First-principles data

vdW-DF-C09 gives Ga₂SiTe (space group I4̄2d) a computed electronic band gap of 0.79 eV.
HSE06 gives In4Al4Se3S5 (space group Pm) a computed electronic band gap of 1.50 eV.
r2SCAN+SOC gives Ga₃NPSb (112̄0) (space group P3m1) (3.7 Å thick film) a computed electronic band gap of 2.06 eV.
WC predicts that Mg₃Zn₃Ga₂ (010) (space group Cmcm) (10.2 Å thick film) has a computed electronic band gap of 0.00 eV.
HISS predicts that a (110) film of Au₃Sn₂Sb (thickness ≈ 13 Å, indices referred to the ordered cell, In substituted for the outermost Sn) has a computed electronic band gap of 0.00 eV.
PBEsol gives a (111) film of Y₂FeGa₆ (thickness ≈ 15 Å, indices referred to the ordered cell, Al substituted for the outermost Ga) a computed electronic band gap of 0.00 eV.
HISS predicts that a (110) film of Mg₂Cr₂O₇ (thickness ≈ 15 Å, indices referred to the ordered cell, Se substituted for the outermost O) has a computed electronic band gap of 1.50 eV.
r2SCAN predicts that ZrNi₄P₂ (001) (space group P4₂/mnm) (8.9 Å thick film) has a computed electronic band gap of 0.00 eV.
r2SCAN+D3(BJ) gives FeTaNbS₆ (space group P1) a computed electronic band gap of 1.30 eV.
rVV10 predicts that a sheet of TaMoReSe₆ (space group Cm) (1L) has a computed electronic band gap of 0.93 eV.
HSE06 gives Sr₃MgIn₂ (110) (space group P4/mmm) (11.5 Å thick film) a computed electronic band gap of 0.00 eV.
r2SCAN gives a (010) film of Mg2PtAg3O6 (about 14 Å thick ({11-20} on the underlying hexagonal axes)) a computed electronic band gap of 0.00 eV.
HSEsol+SOC gives a sheet of Bi₂Sb₂S₃Te₃ (space group Pm) (1L) a computed electronic band gap of 0.45 eV.
HSE06 gives Cd₃HgSe₄ (space group Pmn2₁) a computed electronic band gap of 1.09 eV.
r2SCAN+SOC gives the (001) surface of Ta4WC5 (space group I4/mmm) (11.0 Å film) a computed electronic band gap of 0.00 eV.
HSEsol predicts that NbMoS2Se2 (space group Cm) has a computed electronic band gap of 0.00 eV.
PBEsol gives Li₅NBr₂ (space group Immm) a computed electronic band gap of 2.16 eV.
HSE06 gives Ag₃Cu (110) (space group P4/mmm) (4.0 Å thick film) a computed electronic band gap of 0.00 eV.
PBEsol predicts that the (11-20) surface of YScCTe (space group P63mc) (5.5 Å film) has a computed electronic band gap of 0.35 eV.
HSE06 gives Nb₃WMo₂ (space group Cm) a computed electronic band gap of 0.00 eV.
GW (G₀W₀@r2SCAN) gives Cu₂CoBr₄ (101) (space group I4̄2m) (4.9 Å thick film) a computed electronic band gap of 3.60 eV.
HSE06 predicts that LiAgSO₄ (100) (space group I4̄) (12.7 Å thick film) has a computed electronic band gap of 4.71 eV.
PBEsol+DMFT gives WIrCo₂ (001) (space group Cmcm) (8.3 Å thick film) a computed electronic band gap of 0.00 eV.
r2SCAN+rVV10 predicts that Nb₂W₂Mo (010) (space group Fmm2) (6.8 Å thick film) has a computed electronic band gap of 0.00 eV.
MS1 gives stibnite Sb₂S₃ a computed electronic band gap of 1.43 eV. Measurements on it find a band gap of 1.72 eV (stibnite).
PBEsol+DMFT predicts that Ti4CuAl3 (space group R3m) has a computed electronic band gap of 0.00 eV.
HSE12s predicts that a (110) film of V₂Mo (approximately 11 Å thick) has a computed electronic band gap of 0.00 eV.
HISS gives PdPS (space group Pbcn) a computed electronic band gap of 2.53 eV. In the lab, it shows a band gap of 1.4 eV (single crystal, 300 to 450 K, thermal gap, twice the activation energy, resistivity vs temperature).
HSE06 predicts that Ba₄AsSe₂ (010) (space group Cmcm) (15.1 Å thick film) has a computed electronic band gap of 0.00 eV.
PBEsol0 gives MnSO₄ (space group Cmcm) a computed electronic band gap of 5.65 eV.
GW (G₀W₀@r2SCAN) predicts that Ca₂BiF (space group P2₁/c) has a computed electronic band gap of 1.84 eV.
r2SCAN gives the (010) surface of MgIn2 (space group Cm) (5.0 Å film) a computed electronic band gap of 0.00 eV.